First-principles data

Compound & Space group & System & Theory & Remark & Result \\
\hline
Ge3TeSe2 & P3m1 & - & r2SCAN+rVV10 & - & density 5.75 g/cm³; signed distance to the hull of all other phases (positive above) 55 meV per atom; cohesive energy 3.48 eV atom⁻¹ \\
triclinic AgMgF₅ & P1̄ & (1 0 0) face & r²SCAN & - & E_surf 0.34 J/m2 \\
monoclinic Zn₆Se₇ & C2/c & - & HSE & - & calculated minimum direct band gap 2.22 eV \\
tetragonal FeCo₂Si₆ & I4/mmm & - & r2SCAN, for the best-conducting or the mean polarisation & above a zero of ε1 at 2.14 eV that is too damped to count & energy of the lowest-lying plasmon mode for the most conducting or the mean polarization 20.94 eV \\
(SF3)(BF4) & P23 & element: S & the Bethe-Salpeter equation for an X-ray absorption spectrum (on r2SCAN's bands) & - & BSE absorption cross-section at the first S K-edge peak 1.46 Mb \\
Ga4BiSb3 & R3m & - & r²SCAN & - & bulk modulus K 50 GPa \\
monoclinic CaEuB₁₂O₈N₈ & C2 & temperature: 300 & r²SCAN & without scattering by spins & max. principal κ_L (300 K, BTE, r2SCAN) 17.21 W/m-K; Tr(κ_L)/3 of the isotopically pure material at room temperature (BTE, r2SCAN functional) 10.18 W/m-K; κ_lat along the a axis at room temperature from the phonon Boltzmann equation in r2SCAN 4.23 W/m-K; phonon thermal conductivity along b at room temperature from r²SCAN Boltzmann transport calculations 17.21 W/m-K; κ_ph ∥ c (300 K, BTE, r2SCAN) 2.07 W/m-K \\
LiAl3N2O2F12 & R-3m & - & the Bethe-Salpeter equation for an X-ray absorption spectrum (on r2SCAN's bands) & - & BSE absorption cross-section at the first O K-edge peak 9.47 Mb \\
CuBe3AlO5 & R3m & - & HSE & - & calculated E_gap 3.72 eV \\
tetragonal Mg₄RhPd & P4/mmm & - & r²SCAN & - & E_form -0.47 eV atom⁻¹ \\
monoclinic AuS & C2/m & - & r2SCAN+rVV10 & - & bulk modulus K 34 GPa \\
tetragonal BaTiSb & P4/nmm & - & r²SCAN & - & visible light transmission (VLT) at 10 nm film thickness 47 %; LSPR quality factor −ε′/ε″ (λ = 555 nm) 0.00; reflectivity at 555 nm 36 %; reflectance difference between polarizations at 555 nm 25 points \\